Computed values

## C20H26CuN4O8 [P-1]
r²SCAN+rVV10 results
net spin moment: 0.00 μB/atom

## Pt<sub>9</sub>CrTi<sub>2</sub> [P4/mmm, No. 123]
r²SCAN results
net spin moment: 0.29 μB/atom

## Mn<sub>2</sub>BaCs<sub>3</sub>Br<sub>9</sub> [P-3m1, No. 164]
r²SCAN+U+rVV10 results
net spin moment: 0.00 μB/atom

## Ba<sub>6</sub>P<sub>2</sub>N [P2<sub>1</sub>/c, No. 14]
r²SCAN+rVV10 results
net spin moment: 0.11 μB/atom

## MgCo3P2 [C2/m]
r²SCAN results
net spin moment: 0.00 μB/atom

## UCrTl<sub>2</sub>Se<sub>4</sub> [P2/m, No. 10]
r²SCAN+rVV10 results
net spin moment: 0.75 μB/atom

## RhRuCr<sub>2</sub> [Pmmn, No. 59]
r²SCAN results
net spin moment: 0.00 μB/atom

## V<sub>3</sub>Se<sub>4</sub> [P6<sub>3</sub>/m, No. 176]
r²SCAN results
net spin moment: 0.00 μB/atom

## OsPtBaO<sub>6</sub> [P312, No. 149]
r²SCAN results
net spin moment: 0.22 μB/atom

## GeNb<sub>3</sub>P<sub>6</sub>O<sub>24</sub> [R3, No. 146]
r²SCAN results
net spin moment: 0.03 μB/atom

## CoMnAs<sub>2</sub> [Pnnm, No. 58]
r²SCAN results
net spin moment: 1.07 μB/atom

## Fe2VTe3 [P21/m]
r²SCAN+rVV10 results
net spin moment: 0.00 μB/atom

## Ti4Co2Ge5 [Ibam]
r²SCAN results
net spin moment: 0.12 μB/atom

## Cs3AgCa2Cl9 [P-3m1]
r²SCAN+rVV10 results
net spin moment: 0.07 μB/atom

## cubic double perovskite FeCoLa<sub>2</sub>O<sub>6</sub>
r²SCAN+U results
net spin moment: 0.00 μB/atom

## ThCeSe<sub>2</sub> [I4<sub>1</sub>/amd, No. 141]
r²SCAN+rVV10 results
net spin moment: 0.00 μB/atom

## TiCuRbTe<sub>2</sub>Se [P2<sub>1</sub>/m, No. 11]
r²SCAN+rVV10 results
net spin moment: 0.01 μB/atom

## Rb3KF6 [C2/m]
r²SCAN results
net spin moment: 0.00 μB/atom

## V<sub>4</sub>SrO<sub>10</sub> [Cm, No. 8]
r²SCAN+U results
net spin moment: 0.13 μB/atom

## PaUO4 [P4/mmm]
r²SCAN+U results
net spin moment: 0.50 μB/atom

## CuMgPu2O8 [Cmmm]
r²SCAN results
net spin moment: 0.25 μB/atom

## GaCo<sub>4</sub>Zr [F-43m, No. 216]
r²SCAN results
net spin moment: 1.06 μB/atom

## Rh<sub>3</sub>Rb<sub>2</sub>S<sub>4</sub> [Fmmm, No. 69]
r²SCAN results
net spin moment: 0.00 μB/atom

## CoFe<sub>3</sub>V<sub>4</sub> [P4/mmm, No. 123]
r²SCAN results
net spin moment: 0.01 μB/atom